Relaxed structures from a DFT study of these cases:
- C on O's site with added H near the interface of amorphous HfO2 on amorphous In3GaZn2O8
- C on O's site near the interface of amorphous HfO2 on amorphous In3GaZn2O8

They can include metastable forms and reference structures, such as a clean host or a free molecule. Learned potentials proposed many of the starting structures, and made any amorphous part.

A periodic cell (CGa10Hf40In30O159Zn20, charge +6), relaxed in r2SCAN:
260
Lattice="11 0 0 0 11 0 0 0 26.6804" pbc="T T T"
In 1.754 9.215 0.287
O 4.393 5.693 0.393
O 5.087 10.979 0.545
Ga 0.86 4.072 0.719
O 3.496 8.228 0.787
In 9.656 1.808 0.924
O 10.498 5.388 0.874
Zn 5.089 1.857 1.071
O 0.382 7.756 1.179
O 7.027 5.325 1.444
O 7.458 9.624 1.498
Zn 6.968 7.435 1.561
In 9.687 9.37 1.803
O 0.621 2.603 1.892
O 0.767 10.181 1.922
In 1.921 0.932 1.997
O 1.964 5.04 1.969
In 4.884 9.502 2.006
Zn 7.245 0.415 2.218
In 3.689 6.499 2.155
O 8.848 7.396 2.165
In 8.904 5.204 2.322
O 9.277 0.383 2.44
O 3.601 2.144 2.422
Ga 0.761 6.423 2.441
O 6.403 2.287 2.512
Zn 5.917 4.154 2.474
O 9.171 3.15 2.726
O 5.396 7.616 2.846
O 3.183 10.415 3.011
Zn 3.037 3.777 3.249
O 2.13 7.276 3.406
O 4.598 5.025 3.575
O 5.851 10.704 3.571
O 10.586 5.728 3.671
In 1.613 9.227 3.733
Zn 4.336 0.898 3.824
Zn 7.758 2.428 3.892
In 0.047 3.421 3.877
O 10.405 9.149 3.983
O 0.806 1.284 4.211
O 7.927 5.59 4.245
In 10.031 0.199 4.425
In 9.248 7.392 4.443
In 5.848 6.602 4.693
O 1.891 3.891 4.805
O 8.078 0.689 4.877
O 7.347 8.071 5.032
In 6.733 9.95 5.323
O 3.658 1.355 5.542
O 7.108 3.097 5.633
O 9.795 3.564 5.573
Ga 8.142 4.642 5.829
O 3.939 7.017 5.822
O 1.95 9.467 5.851
In 2.745 5.314 6.01
In 1.672 1.044 6.127
O 6.438 5.514 6.393
O 10.117 7.74 6.391
O 10.673 0.182 6.509
O 4.911 9.74 6.549
Ga 3.442 8.598 6.602
In 7.812 1.45 6.814
Zn 5.546 3.597 6.762
Zn 0.178 9.28 6.755
Ga 4.443 0.486 6.969
O 7.642 10.396 7.21
In 10.803 3.967 7.327
O 3.844 4.226 7.401
O 1.142 5.553 7.354
O 5.779 1.616 7.459
O 8.99 5.157 7.579
Ga 9.412 6.966 7.835
O 0.919 2.284 7.856
O 2.887 0.405 7.956
Zn 6.599 6.147 8.136
O 9.108 2.312 8.196
O 3.007 8.244 8.456
In 10.475 0.778 8.631
O 7.867 7.558 8.632
O 6.383 3.991 8.665
Zn 1.67 6.734 8.732
O 0.407 9.854 8.734
In 7.128 9.525 9
Zn 2.393 2.135 9.081
O 10.702 7.228 9.284
Zn 5.789 1.736 9.418
In 4.397 4.572 9.392
In 8.196 3.709 9.485
In 2.433 10.033 9.532
O 5.662 6.233 9.834
O 8.984 10.29 9.847
O 5.707 10.869 9.818
O 4.106 2.58 9.887
O 2.902 6.04 10.136
Ga 10.321 8.982 10.057
O 9.955 4.571 10.224
In 4.284 7.643 10.439
O 2.041 0.764 10.584
O 7.28 2.189 10.71
O 10.355 1.444 10.785
O 1.749 3.379 10.933
Ga 10.148 6.295 10.872
O 6.22 8.665 10.851
O 3.603 9.408 11.227
O 9.096 7.812 11.286
O 0.71 9.266 11.3
In 8.517 0.651 11.448
In 7.061 6.919 11.541
O 7.499 4.8 11.607
Ga 5.387 10.304 11.586
In 10.852 3.244 11.66
In 3.277 2.005 11.82
Zn 0.663 0.205 11.896
In 2.302 5.111 11.939
O 0.517 6.218 12.046
Zn 6.207 2.898 12.216
O 4.106 4.038 12.194
O 5.161 1.196 12.431
C 8.503 4.511 12.417
O 8.827 3.305 12.645
O 5.141 6.753 12.558
O 7.216 10.542 12.639
O 9.204 5.494 12.807
In 1.311 8.187 12.919
O 9.939 10.789 12.953
In 8.968 8.938 13.193
O 2.049 0.97 13.337
Ga 4.889 5.156 13.432
O 2.476 6.516 13.538
O 0.763 3.839 13.575
O 4.864 9.936 13.599
O 7.453 7.639 13.748
O 6.27 3.976 13.825
Zn 5.551 8.144 13.9
O 10.522 7.735 14.013
Hf 6.115 0.386 14.313
Hf 10.995 5.759 14.265
Zn 3.087 10.455 14.317
Hf 1.06 2.032 14.81
O 2.136 8.767 14.768
Zn 9.733 0.422 14.861
O 4.977 1.849 15.176
O 10.147 2.356 15.234
O 4.194 5.221 15.152
O 7.941 0.196 15.269
O 9.441 5.338 15.399
Zn 7.895 6.612 15.376
O 0.512 0.089 15.489
Hf 3.064 6.948 15.496
O 4.831 7.95 15.661
Hf 5.677 3.784 15.843
O 1.209 6.002 15.902
O 2.312 2.528 16.163
O 5.768 10.689 16.221
O 7.376 2.638 16.319
O 2.999 10.755 16.263
O 6.762 5.37 16.402
Hf 9.162 3.645 16.53
Hf 1.304 9.706 16.743
O 7.63 7.858 16.929
Hf 4.309 1.073 16.997
Hf 5.782 8.843 17.227
Hf 7.721 0.766 17.279
O 2.482 7.83 17.348
O 10.746 8.172 17.347
O 4.564 3.281 17.421
O 0.079 4.005 17.507
O 9.454 10.616 17.605
Hf 0.803 6.51 17.914
Hf 1.977 3.274 17.976
O 9.2 2.033 18.126
O 8.64 4.674 18.149
Hf 8.995 8.719 18.329
O 5.956 1.188 18.362
Hf 7.03 5.959 18.366
O 5.295 7.334 18.454
O 4.466 9.879 18.497
O 7.2 9.928 18.488
O 1.242 10.606 18.502
O 3.267 1.756 18.684
O 2.194 5.113 18.763
O 0.816 2.086 19.114
Hf 10.43 0.502 19.247
O 5.967 4.732 19.344
Hf 5.212 2.93 19.52
Hf 10.043 3.639 19.454
O 10.681 5.811 19.517
O 8.31 7.139 19.479
Hf 3.633 8.12 19.484
O 1.49 7.619 19.708
O 10.012 9.408 19.948
Hf 5.893 10.662 20.071
Hf 2.459 0.611 20.171
O 6.814 2.377 20.529
O 4.492 0.984 20.74
O 9.77 1.903 20.664
O 8.678 4.467 20.694
O 3.606 6.521 20.711
Hf 1.528 5.685 20.756
O 2.67 9.645 20.755
O 5.044 8.993 20.909
O 0.567 0.126 21.021
O 0.464 3.923 21.037
O 4.249 3.641 21.166
Hf 9.274 6.301 21.176
Hf 0.659 9.014 21.236
O 7.349 10.585 21.369
O 2.256 1.863 21.758
O 0.118 6.921 21.87
Hf 7.505 3.418 22.019
Hf 0.251 2.057 22.127
O 8.029 7.57 22.111
Hf 4.432 5.444 22.277
O 6.435 5.143 22.404
O 2.27 5.55 22.606
Hf 4.144 2.102 22.695
Hf 3.901 9.079 22.659
Hf 8.193 9.482 22.706
O 1.958 8.517 22.841
O 10.214 9.341 22.803
O 8.884 5.316 23.081
O 4.209 10.978 23.135
O 6.204 2.297 23.257
O 8.951 2.54 23.262
O 4.8 7.317 23.295
O 0.596 0.612 23.735
O 4.071 4.003 23.665
O 0.473 3.191 23.811
Hf 7.288 6.536 23.844
Hf 1.429 6.825 23.884
O 7.264 8.59 24.297
O 8.63 10.86 24.291
Hf 9.764 4.134 24.529
O 3.228 1.776 24.574
Hf 7.526 1.653 24.707
Hf 10.518 10.199 24.721
O 6.153 0.131 24.946
O 10.974 5.854 24.872
O 3.76 9.14 24.896
O 5.79 5.759 25.031
O 2.846 6.261 25.123
Hf 4.149 0.07 25.293
Hf 1.21 1.842 25.28
O 0.612 8.437 25.267
O 8.068 3.48 25.464
O 8.458 6.266 25.532
Hf 3.901 4.279 25.639
Hf 4.54 7.34 25.662
Hf 7.305 9.834 26.11
O 10.861 0.515 26.213
O 10.633 3.094 26.19
O 5.352 3.103 26.337
O 2.2 3.465 26.287
Zn 6.803 4.645 26.338
Hf 10.141 7.051 26.29
O 9.312 9.056 26.269
O 2.406 0.27 26.524
O 6.082 8.236 26.636
O 7.932 0.933 26.67

A periodic cell (CGa10Hf40In30O159Zn20, charge +6), relaxed in r2SCAN:
260
Lattice="11 0 0 0 11 0 0 0 26.6804" pbc="T T T"
In 1.756 9.23 0.295
O 4.401 5.705 0.37
O 5.097 10.985 0.548
Ga 0.848 4.071 0.72
O 3.501 8.237 0.764
In 9.671 1.802 0.935
O 10.489 5.395 0.868
Zn 5.051 1.856 1.084
O 0.368 7.759 1.18
O 7.03 5.328 1.422
O 7.464 9.624 1.484
Zn 6.956 7.437 1.558
In 9.685 9.36 1.809
O 0.582 2.62 1.89
O 0.758 10.181 1.926
In 1.883 0.949 2.021
O 1.955 5.029 1.976
In 4.873 9.502 2
In 3.678 6.496 2.127
Zn 7.237 0.416 2.201
O 8.823 7.397 2.217
In 8.889 5.197 2.324
O 9.265 0.375 2.441
O 3.575 2.142 2.441
Zn 5.902 4.144 2.421
Ga 0.746 6.415 2.438
O 6.392 2.277 2.507
O 9.14 3.149 2.779
O 5.38 7.611 2.834
O 3.17 10.415 2.997
Zn 3.008 3.784 3.262
O 2.127 7.265 3.379
O 4.587 5.01 3.533
O 5.837 10.7 3.573
O 10.578 5.699 3.668
In 1.617 9.214 3.736
Zn 4.315 0.884 3.829
Zn 7.705 2.412 3.922
In 10.98 3.46 3.942
O 10.397 9.142 3.995
O 0.758 1.329 4.155
O 7.899 5.566 4.263
In 10.017 0.196 4.426
In 9.183 7.391 4.438
In 5.807 6.559 4.681
O 8.066 0.69 4.9
O 1.892 3.784 4.869
O 7.271 8.051 5.051
In 6.69 9.946 5.331
O 3.631 1.326 5.552
O 7.067 3.074 5.678
O 9.799 3.598 5.714
Ga 8.108 4.619 5.849
O 1.964 9.313 5.822
O 3.941 6.944 5.869
In 1.63 1.39 6.061
In 2.694 5.275 6.07
O 10.781 0.177 6.446
O 6.354 5.462 6.4
O 10.02 7.71 6.361
Ga 3.432 8.535 6.627
Zn 0.191 9.206 6.632
O 4.882 9.72 6.631
Zn 5.478 3.574 6.82
In 7.774 1.442 6.855
Ga 4.337 0.46 7.015
O 7.681 10.367 7.171
O 1.087 5.631 7.33
O 5.721 1.541 7.481
O 3.736 4.15 7.477
In 10.73 4.071 7.564
O 8.83 5.188 7.599
O 0.877 2.362 7.808
Ga 9.299 6.997 7.822
O 2.812 0.477 8.048
Zn 6.41 6.24 8.08
O 8.977 2.119 8.401
In 10.512 0.659 8.511
O 2.941 8.267 8.482
O 7.747 7.587 8.595
O 0.289 9.59 8.592
O 6.214 3.902 8.734
Zn 1.527 6.804 8.744
In 7.175 9.55 8.948
Zn 2.217 2.167 9.192
O 10.549 7.097 9.292
Zn 5.79 1.958 9.412
In 8.159 3.904 9.421
In 4.253 4.573 9.471
In 2.175 10.079 9.477
O 5.439 6.311 9.733
O 10.237 4.297 9.801
O 9.13 10.379 9.843
O 6.282 0.162 10.031
O 3.99 2.479 9.96
Ga 10.345 8.895 10.107
O 0.927 0.8 10.212
O 2.732 6.121 10.174
In 4.111 7.795 10.373
O 6.099 8.758 10.711
O 7.353 2.548 10.814
Ga 9.835 6.13 10.776
O 8.127 5.448 10.896
O 1.787 3.284 11.044
O 3.658 9.801 10.969
In 8.1 0.649 11.113
O 0.919 9.081 11.171
O 9.174 7.944 11.309
In 6.936 6.989 11.381
In 10.848 3.417 11.611
Ga 5.37 10.409 11.561
In 2.159 5.213 11.947
Zn 0.639 0.118 11.971
In 3.417 2.188 11.991
O 4.062 4.249 12.094
O 0.028 5.604 12.088
O 9.688 1.69 12.3
Zn 6.358 3.079 12.332
O 5.304 1.302 12.39
O 4.951 6.977 12.449
O 7.395 10.426 12.651
C 8.88 2.502 13.034
O 9.16 3.713 13.01
O 2.143 0.947 13.229
In 0.943 8.465 13.16
In 8.858 8.896 13.191
Ga 4.845 5.368 13.335
O 10.51 10.203 13.263
O 7.829 2.003 13.533
O 2.087 6.603 13.52
O 4.993 10.065 13.523
O 7.378 7.508 13.646
O 0.996 3.781 13.707
O 6.297 4.338 13.717
Zn 5.585 8.245 13.86
O 10.33 7.492 14.031
Hf 6.385 0.498 14.274
Hf 0.093 5.634 14.321
Zn 3.246 10.48 14.324
Hf 1.163 2.017 14.795
O 2.181 8.841 14.783
Zn 9.926 0.191 14.995
O 4.148 5.311 15.047
O 5.067 1.923 15.053
O 10.231 2.238 15.231
O 9.442 5.223 15.318
Zn 7.942 6.554 15.29
O 8.119 10.963 15.322
Hf 3.043 7.013 15.438
O 0.712 0.104 15.59
O 4.829 8.03 15.606
Hf 5.727 3.849 15.731
O 1.274 5.999 15.958
O 2.437 2.494 16.154
O 7.408 2.593 16.238
O 5.899 10.8 16.186
O 3.176 10.759 16.268
O 6.773 5.396 16.378
Hf 9.219 3.565 16.499
Hf 1.484 9.731 16.811
Hf 4.42 1.18 16.922
O 7.699 7.868 16.863
Hf 5.843 8.871 17.168
Hf 7.784 0.729 17.263
O 4.697 3.336 17.349
O 2.584 7.839 17.329
O 10.852 8.212 17.334
O 0.12 3.92 17.459
O 9.552 10.624 17.609
Hf 0.892 6.562 17.935
Hf 2.012 3.268 17.951
O 9.235 2.022 18.13
O 8.691 4.655 18.086
Hf 7.095 5.964 18.331
Hf 9.067 8.721 18.278
O 6.014 1.208 18.35
O 5.39 7.358 18.408
O 7.274 9.937 18.448
O 4.563 9.858 18.491
O 1.349 10.623 18.554
O 3.362 1.806 18.66
O 2.238 5.094 18.756
O 0.886 2.08 19.121
Hf 10.491 0.501 19.262
O 6.028 4.766 19.342
Hf 10.082 3.638 19.426
O 8.384 7.146 19.436
Hf 5.282 2.961 19.497
O 10.742 5.815 19.479
Hf 3.752 8.122 19.496
O 1.582 7.629 19.697
O 10.085 9.402 19.922
Hf 5.95 10.677 20.038
Hf 2.533 0.642 20.155
O 6.87 2.396 20.515
O 4.553 0.986 20.73
O 9.823 1.911 20.654
O 8.719 4.482 20.653
Hf 1.585 5.676 20.742
O 3.68 6.503 20.69
O 2.745 9.664 20.755
O 5.116 8.996 20.912
O 0.629 0.136 21.029
O 0.499 3.934 21.024
Hf 9.328 6.309 21.148
O 4.316 3.645 21.158
Hf 0.726 9.03 21.22
O 7.419 10.587 21.325
O 2.31 1.885 21.75
O 0.174 6.925 21.84
Hf 7.561 3.434 22.007
Hf 0.303 2.069 22.12
O 8.077 7.569 22.083
Hf 4.481 5.447 22.275
O 6.481 5.15 22.396
O 2.318 5.555 22.59
Hf 4.192 2.114 22.691
Hf 3.946 9.102 22.654
Hf 8.242 9.481 22.675
O 2.004 8.525 22.83
O 10.263 9.342 22.785
O 8.928 5.312 23.048
O 4.245 0 23.135
O 6.254 2.302 23.238
O 9.001 2.541 23.246
O 4.835 7.327 23.283
O 0.633 0.619 23.732
O 4.113 4.005 23.66
O 0.513 3.199 23.807
Hf 7.327 6.542 23.825
Hf 1.461 6.831 23.859
O 7.304 8.595 24.269
O 8.664 10.857 24.267
Hf 9.793 4.136 24.515
O 3.262 1.795 24.582
Hf 7.57 1.647 24.686
Hf 10.551 10.203 24.708
O 6.181 0.14 24.945
O 0.012 5.855 24.853
O 3.799 9.153 24.877
O 5.824 5.771 25.014
O 2.871 6.262 25.099
Hf 4.173 0.08 25.295
Hf 1.234 1.844 25.284
O 0.642 8.439 25.258
O 8.075 3.487 25.426
O 8.496 6.263 25.503
Hf 3.899 4.281 25.632
Hf 4.565 7.345 25.638
Hf 7.332 9.83 26.093
O 10.882 0.511 26.207
O 10.634 3.09 26.177
O 2.2 3.477 26.291
Zn 6.813 4.639 26.315
Hf 10.172 7.052 26.262
O 9.333 9.05 26.261
O 5.344 3.129 26.379
O 2.421 0.277 26.522
O 6.107 8.235 26.612
O 7.965 0.934 26.651

A periodic cell (CGa10Hf40In30O159Zn20, charge +6), relaxed in r2SCAN:
260
Lattice="11 0 0 0 11 0 0 0 26.6804" pbc="T T T"
In 1.759 9.243 0.31
O 4.398 5.717 0.357
O 5.107 10.992 0.549
Ga 0.852 4.079 0.731
O 10.486 5.396 0.85
O 3.511 8.252 0.755
In 9.672 1.808 0.955
Zn 5.079 1.862 1.109
O 0.372 7.767 1.179
O 7.045 5.33 1.413
O 7.465 9.651 1.493
Zn 6.959 7.439 1.564
In 9.692 9.365 1.82
O 0.599 2.624 1.904
O 0.766 10.194 1.937
O 1.962 5.056 1.961
In 4.875 9.522 2.017
In 1.896 0.961 2.062
In 3.686 6.508 2.122
O 8.824 7.408 2.207
Zn 7.25 0.404 2.301
In 8.903 5.204 2.326
Zn 5.938 4.152 2.447
Ga 0.76 6.434 2.45
O 9.277 0.38 2.457
O 3.6 2.146 2.469
O 6.431 2.284 2.511
O 9.164 3.157 2.781
O 5.382 7.628 2.826
O 3.174 10.425 3.02
Zn 3.036 3.804 3.266
O 2.14 7.294 3.373
O 4.609 5.033 3.519
O 5.827 10.703 3.609
O 10.576 5.726 3.662
In 1.614 9.229 3.76
Zn 4.304 0.887 3.888
Zn 7.732 2.444 3.946
In 0.012 3.462 3.962
O 10.396 9.149 4
O 0.787 1.323 4.208
O 7.888 5.571 4.25
In 9.179 7.395 4.441
In 10.02 0.208 4.45
In 5.79 6.583 4.688
O 1.905 3.883 4.826
O 8.059 0.696 4.903
O 7.267 8.065 5.036
In 6.681 9.947 5.378
O 3.639 1.327 5.615
O 7.056 3.088 5.693
O 9.789 3.611 5.686
Ga 8.096 4.638 5.847
O 1.952 9.385 5.849
O 3.922 6.99 5.867
In 1.638 1.214 6.15
In 2.69 5.302 6.102
O 6.353 5.492 6.4
O 9.998 7.707 6.369
O 10.737 0.156 6.48
Ga 3.417 8.568 6.663
Zn 0.165 9.194 6.661
O 4.881 9.738 6.661
In 7.766 1.446 6.865
Zn 5.474 3.583 6.857
Ga 4.365 0.481 7.091
O 7.697 10.373 7.199
O 1.063 5.622 7.345
In 10.741 4.022 7.536
O 3.75 4.201 7.5
O 5.743 1.564 7.558
O 8.837 5.193 7.582
O 0.9 2.326 7.839
Ga 9.29 6.999 7.842
O 2.812 0.433 8.084
Zn 6.371 6.279 8.076
O 9.043 2.186 8.313
O 2.906 8.255 8.495
In 10.487 0.651 8.57
O 7.743 7.593 8.643
O 0.245 9.585 8.605
O 6.213 3.941 8.744
Zn 1.501 6.772 8.784
In 7.232 9.605 9.019
Zn 2.213 2.134 9.273
In 8.175 3.919 9.332
O 10.524 7.089 9.312
Zn 5.844 2.002 9.531
In 4.248 4.566 9.516
In 2.131 10.052 9.537
O 5.431 6.325 9.741
O 10.223 4.343 9.785
O 9.131 10.421 9.948
O 4.008 2.481 9.987
O 6.355 0.203 10.089
Ga 10.32 8.897 10.134
O 0.929 0.758 10.245
O 2.714 6.099 10.207
In 4.078 7.783 10.398
O 6.062 8.785 10.688
O 7.457 2.63 10.811
Ga 9.831 6.103 10.801
O 8.091 5.376 11.034
O 3.626 9.772 11.005
O 1.797 3.234 11.083
O 0.906 8.992 11.153
In 8.107 0.739 11.303
In 6.933 7.035 11.324
O 9.124 7.897 11.301
In 10.824 3.36 11.534
Ga 5.337 10.414 11.56
In 2.139 5.163 11.984
Zn 0.599 0.26 12.087
In 3.555 2.207 12.066
O 4.049 4.276 12.112
O 0.021 5.57 12.106
O 9.941 1.564 12.303
Zn 7.409 3.794 12.342
O 5.325 1.163 12.382
O 4.961 6.984 12.437
O 7.438 10.327 12.693
O 9.306 3.609 13.042
In 0.969 8.423 13.137
In 8.872 8.826 13.203
O 2.162 1.018 13.324
Ga 4.891 5.363 13.303
O 10.569 10.096 13.313
O 7.941 1.873 13.43
C 9.23 2.298 13.422
O 2.102 6.597 13.547
O 5.003 10.024 13.572
O 1.09 3.831 13.744
O 7.375 7.461 13.654
O 6.414 4.48 13.767
Zn 5.602 8.234 13.859
O 10.346 7.442 14.025
Hf 6.435 0.513 14.215
Hf 0.085 5.593 14.341
Zn 3.246 10.519 14.272
O 9.914 2.075 14.6
O 2.15 8.866 14.808
Hf 1.152 2.158 14.892
O 5.142 1.949 15.022
O 4.173 5.298 15.034
Zn 9.947 10.987 14.973
O 9.412 5.187 15.299
Zn 7.91 6.5 15.264
Hf 3.038 7.007 15.427
O 8.138 10.888 15.359
O 4.834 7.984 15.618
O 0.651 0.277 15.719
Hf 5.714 3.859 15.696
O 2.709 2.356 16.048
O 1.259 6.022 16.01
O 7.438 2.553 16.191
O 5.923 10.811 16.185
O 3.22 10.721 16.262
O 6.841 5.324 16.432
O 0.318 3.29 16.534
Hf 9.208 3.521 16.453
Hf 1.52 9.806 16.774
Hf 4.444 1.192 16.86
O 7.705 7.846 16.871
Hf 5.852 8.867 17.138
Hf 7.769 0.704 17.237
O 2.613 7.869 17.348
O 10.854 8.286 17.315
O 4.747 3.349 17.36
O 9.538 10.643 17.639
Hf 2.04 3.194 17.779
Hf 0.927 6.702 17.945
O 8.925 4.669 18.001
O 9.271 2.054 18.078
Hf 7.127 5.984 18.327
Hf 9.062 8.736 18.28
O 6.018 1.204 18.351
O 5.453 7.337 18.42
O 7.276 9.922 18.449
O 4.589 9.819 18.495
O 1.373 10.7 18.541
O 3.339 1.804 18.623
O 2.086 4.995 18.639
O 0.798 2.234 19.003
Hf 10.52 0.527 19.221
O 6.127 4.728 19.323
O 10.777 5.783 19.446
O 8.435 7.137 19.433
Hf 5.305 2.951 19.483
Hf 10.041 3.621 19.502
Hf 3.796 8.111 19.504
O 1.62 7.631 19.714
O 10.119 9.408 19.908
Hf 5.959 10.666 20.023
Hf 2.567 0.644 20.157
O 6.889 2.388 20.523
O 9.821 1.895 20.649
O 8.677 4.49 20.63
O 3.687 6.409 20.6
O 4.563 0.983 20.713
Hf 1.587 5.635 20.704
O 2.76 9.675 20.749
O 5.121 8.977 20.919
O 0.651 0.168 21.001
O 4.346 3.64 21.148
O 0.446 3.938 21.078
Hf 9.348 6.309 21.16
Hf 0.733 9.049 21.222
O 7.418 10.57 21.319
O 2.312 1.911 21.733
O 0.191 6.926 21.804
Hf 7.541 3.436 22.028
Hf 0.301 2.059 22.147
O 8.104 7.57 22.08
Hf 4.478 5.453 22.261
O 6.48 5.162 22.399
O 2.318 5.562 22.557
Hf 4.194 2.127 22.694
Hf 3.951 9.121 22.667
Hf 8.252 9.485 22.677
O 2.014 8.534 22.827
O 10.28 9.349 22.775
O 8.938 5.299 23.028
O 4.247 0.024 23.133
O 6.254 2.308 23.242
O 9.016 2.543 23.233
O 4.812 7.326 23.255
O 0.648 0.616 23.737
O 4.113 4.017 23.651
O 0.525 3.193 23.823
Hf 7.338 6.545 23.826
Hf 1.474 6.832 23.847
O 7.3 8.598 24.258
O 8.68 10.859 24.254
Hf 9.804 4.142 24.521
O 3.27 1.812 24.587
Hf 7.588 1.643 24.688
Hf 10.56 10.201 24.718
O 0.023 5.861 24.839
O 6.192 0.146 24.944
O 3.825 9.168 24.87
O 5.835 5.788 25.011
O 2.883 6.266 25.078
Hf 4.183 0.097 25.305
Hf 1.242 1.842 25.305
O 0.654 8.441 25.257
O 8.071 3.502 25.4
O 8.519 6.261 25.48
Hf 3.898 4.284 25.631
Hf 4.574 7.354 25.644
Hf 7.337 9.844 26.11
O 10.89 0.504 26.212
O 10.633 3.085 26.185
O 2.199 3.485 26.294
Zn 6.807 4.634 26.316
Hf 10.185 7.057 26.26
O 9.334 9.053 26.258
O 5.339 3.133 26.385
O 2.431 0.286 26.525
O 7.992 0.943 26.629
O 6.124 8.238 26.611
